[RPBE] interstitial oxygen impurity at the [010]-axis (101) symmetric tilt boundary in θ-CuAl2, solute coverage of 1.08 nm⁻² (remark: not checked against measurements; a lower structure of the clean boundary exists): ΔE_seg, most stable site, referenced to the like site in bulk CuAl2 (negative for binding) = -0.51 eV